Simulation summary

amorphous SiO2 surface carrying 4.1 × 10¹⁴ OH/cm², band of the O-H stretch of hydrogen-bonded OH bonded to Si (the highest in wavenumber of 3 such; one mode per cell) at the reacting site before the step O-H* + O-SiMe2(NMe2)* → (O)2SiMe2* + HNMe2 (earlier: SiMe2(NMe2)2 binds at O-H and loses NMe2 as HNMe2), 1.5 nm² supercell by rev-vdW-DF2 (remark: not checked against measurements; one small patch, and a learned potential made the glass) -> integrated IR absorption intensity per cell, polarised along the surface normal 30 km/mol
otherwise hydrogen-saturated 2×1 silicon (001) surface, band of the wag of H bonded to B and Si (mixed with the motion of the slab's own bonds; twist of BH2 bonded to two Si; one mode per cell) at the reacting site after the step B2H6(g) → BH3* + BH3(g) (at the two atoms of one dimer (bare Si and bare Si)), 2.4 nm² supercell by DFT-PBEsol (remark: not checked against measurements; the product may have lower forms; less sure, as it couples to atoms that were held) -> integrated IR absorption intensity per cell, polarised along the surface normal 0.0 km/mol